Computed values

Calculations on antipolar Hf0.5Zr0.5O2 (orthorhombic, Pbca, No. 61) with site occupancies of 12.5% Al (cation) and 6.25% F (anion) (stress-free, one quasi-random Hf14Zr14Al4O60F4 cell) with r²SCAN+rVV10 (remark: not checked against measurements) yield a shortest lattice parameter of the pseudocubic cell of 4.997 Å, an intermediate-length cell edge in the pseudocubic setting of 5.049 Å and a length of the longest pseudocubic cell edge of 5.205 Å.

Calculations on cerium-doped tetragonal-phase Hf0.5Zr0.5O2 (P42/nmc), doping level 12.5% of cation sites (clamped to the polar phase's (111) plane at -2% biaxial strain, in its own lowest orientation, one quasi-random Hf14Zr14Ce4O64 cell) with DFT-PBEsol (remark: not checked against measurements; the tetragonal cell is distorted, and is tetragonal only on average) yield a shortest lattice parameter of the pseudocubic cell of 5.113 Å, an intermediate-length cell edge in the pseudocubic setting of 5.122 Å and a length of the longest pseudocubic cell edge of 5.240 Å.

With r²SCAN+rVV10, we obtain for non-polar orthorhombic (Pbcn) HfO2 with W on 6.25% of the cation sites and compensating vacancies on 3.12% of the cation sites (stress-free, one quasi-random Hf29W2O64 cell) (remark: not checked against measurements) a shortest lattice parameter of the pseudocubic cell of 4.942 Å, an intermediate-length cell edge in the pseudocubic setting of 5.141 Å and a length of the longest pseudocubic cell edge of 5.599 Å.

Calculations on silicon-doped tetragonal-phase Hf0.5Zr0.5O2 (P42/nmc), doping level 6.25% of cation sites (clamped to the polar phase's (001) plane at -3% biaxial strain, in its own lowest orientation, one quasi-random Hf15Zr15Si2O64 cell) with DFT-r2SCAN (remark: not checked against measurements; the tetragonal cell is distorted, and is tetragonal only on average) yield a shortest lattice parameter of the pseudocubic cell of 4.883 Å, an intermediate-length cell edge in the pseudocubic setting of 5.160 Å and a length of the longest pseudocubic cell edge of 5.286 Å.

With DFT-PBEsol, we obtain for gadolinium- and fluorine-doped tetragonal Hf0.5Zr0.5O2 (space group P42/nmc) with Gd on 3.12% of the cation sites and F on 1.56% of the anion sites (stress-free, one quasi-random Zr16Hf15GdO63F cell) (remark: not checked against measurements) a shortest lattice parameter of the pseudocubic cell of 5.070 Å, an intermediate-length cell edge in the pseudocubic setting of 5.072 Å and a length of the longest pseudocubic cell edge of 5.185 Å.

With DFT-HSE06, we obtain for ZrO2, tetragonal, S.G. P42/nmc, cation sites 3.12% Sc and 3.12% V (stress-free, one quasi-random Zr30ScVO64 cell) (remark: not checked against measurements) a shortest lattice parameter of the pseudocubic cell of 5.073 Å, an intermediate-length cell edge in the pseudocubic setting of 5.075 Å and a length of the longest pseudocubic cell edge of 5.195 Å.

With r²SCAN+rVV10, we obtain for monoclinic (P21/c) Hf0.5Zr0.5O2 with Ge on 6.25% of the cation sites (clamped to the polar phase's (111) plane at +3% biaxial strain, in its own lowest orientation, one quasi-random Hf15Zr15Ge2O64 cell) (remark: not checked against measurements) a shortest lattice parameter of the pseudocubic cell of 4.975 Å, an intermediate-length cell edge in the pseudocubic setting of 5.171 Å and a length of the longest pseudocubic cell edge of 5.304 Å.

With DFT (LDA), we obtain for antipolar orthorhombic (Pbca) ZrO2 with Y on 6.25% of the cation sites and compensating vacancies on 1.56% of the O sites (clamped to the polar phase's (001) plane at +2% biaxial strain, in its own lowest orientation, one quasi-random Zr30Y2O63 cell) (remark: not checked against measurements) a shortest lattice parameter of the pseudocubic cell of 4.924 Å, an intermediate-length cell edge in the pseudocubic setting of 5.132 Å and a length of the longest pseudocubic cell edge of 5.325 Å.

With r²SCAN+rVV10, we obtain for monoclinic (P21/c) Hf0.5Zr0.5O2 with Sc on 6.25% of the cation sites and compensating vacancies on 1.56% of the O sites (clamped to the polar phase's (001) plane at -3% biaxial strain, in its own lowest orientation, one quasi-random Hf15Zr15Sc2O63 cell) (remark: not checked against measurements) a shortest lattice parameter of the pseudocubic cell of 4.889 Å, an intermediate-length cell edge in the pseudocubic setting of 5.084 Å and a length of the longest pseudocubic cell edge of 5.400 Å.

With DFT-PBEsol, we obtain for ZrO2 in the tetragonal P42/nmc structure with La replacing 6.25% of the cations, charge-balanced by vacancies on 1.56% of the O sites (stress-free, one quasi-random Zr30La2O63 cell) (remark: not checked against measurements) a shortest lattice parameter of the pseudocubic cell of 5.107 Å, an intermediate-length cell edge in the pseudocubic setting of 5.109 Å and a length of the longest pseudocubic cell edge of 5.198 Å.

With r²SCAN+rVV10, we obtain for Hf0.5Zr0.5O2 in the tetragonal P42/nmc structure with Dy replacing 18.8% of the cations, charge-balanced by vacancies on 4.69% of the O sites (stress-free, one quasi-random Hf13Zr13Dy6O61 cell) (remark: not checked against measurements; the tetragonal cell is distorted, and is tetragonal only on average; nearer to cubic than to tetragonal) a shortest lattice parameter of the pseudocubic cell of 5.130 Å, an intermediate-length cell edge in the pseudocubic setting of 5.140 Å and a length of the longest pseudocubic cell edge of 5.141 Å.

Calculations on antipolar orthorhombic (Pbca) ZrO2 with Al on 6.25% of the cation sites, compensating vacancies on 1.56% of the O sites and uncompensated vacancies on 3.12% of the O sites (stress-free, one quasi-random Zr30Al2O61 cell) with DFT-r2SCAN (remark: not checked against measurements) yield a shortest lattice parameter of the pseudocubic cell of 5.034 Å, an intermediate-length cell edge in the pseudocubic setting of 5.072 Å and a length of the longest pseudocubic cell edge of 5.225 Å.